First-principles data

dried amorphous SiO2 surface with strained, exposed Si and a free OH density of 1.4 nm⁻², C atom (bonded to H and 2 C; C-C 1.37 to 1.41 Å) of intact adsorbed pyrrole, areal coverage of 0.69 per square nanometer
functional: r2SCAN on r2SCAN+rVV10 geometries
remark: one small patch, and a learned potential made the glass; the surface is metastable, as it has a lower form
ground-state QTAIM charge of C: 0.10 e
C Bader charge (core-hole state, incl. hole charge): -1.22 e
adsorbate Bader electron gain in the core-hole state (overstates charge transfer): 0.14